First-principles data

DFT (PBEsol) predicts that the (11-20) surface of HfNiSi4 (R-3m) (5.5 Å film) has a mean NN distance of 2.344 angstrom, a slab thickness between the outermost nuclei of 3.793 angstrom and a min. internuclear distance of 2.252 angstrom.
DFT (PBEsol) gives a neutral gallium vacancy (site 2 of 2) in Ga₄AlP₅ (Imm2) (30-atom supercell) (remark: doubtful) a net spin magnetic moment per cell of 0.157 μ_B and a largest single-site spin moment (m_max) of 0.029 μ_B.